DFT results

PBE gives Ga3P2As (space group Cc) (-3% biaxial strain in the (001) plane) a volume of 21.1 Å³ per atom. PBEsol gives rhombohedral InLi3O2 (space group R-3m, No. 166) (P = 7.5 GPa) a volume of 13.3 Å³ per atom. r²SCAN+D3(BJ) gives hexagonal TiSSe (space group P6_3mc, No. 186) (same cell size and shape as SnSSe) a mean distance to the nearest neighbour of 2.527 Å and a mean distance from the Ti site to its 6 nearest neighbours of 2.553 Å. LDA predicts that zinc-blende AlP (space group F-43m) (+2.4% biaxial strain in the (110) plane) has a calculated band gap of 1.26 eV. Experimentally, unstrained AlP (zincblende, F-43m) has a band gap of 2.45 eV (298 K, indirect).